BeZrN2 in P3m1 | r2SCANh | theoretical energy gap: 2.98 eV
AgPt₂SeS₂ in C2/m | G0W0 with spin-orbit coupling | theoretical energy gap: 0.42 eV
PdTe₃ in P3̄m1 | r2SCAN+rVV10 | theoretical energy gap: 0.00 eV
HfZr3O8 in I-42m | hybrid DFT (HSE06) | theoretical energy gap: 5.83 eV
TiO₂ in P2₁/c | hybrid DFT (HSE06) | theoretical energy gap: 3.95 eV [observed: TiO2 (phase not stated): band gap 3.2 eV (pure)]
Ga7AlO12 in P-1 | hybrid DFT (HSE06) | theoretical energy gap: 4.38 eV
LaBiO₂S in I4mm | evGW0 | theoretical energy gap: 3.16 eV
MgGa₂SeS₃ in Pnma | HSE06+D3 | theoretical energy gap: 2.93 eV
Ba4Sb6O19 in Pn-3 | hybrid DFT (HSE06) | theoretical energy gap: 3.52 eV
alpha-La₂W₂O₉ | hybrid DFT (HSE06) | theoretical energy gap: 4.63 eV
Li4Mg2GeSi3Te4S8 in P1 | evGW0 | theoretical energy gap: 3.39 eV
YBi₃O₆ in P2₁ | hybrid DFT (HSE06) | theoretical energy gap: 3.21 eV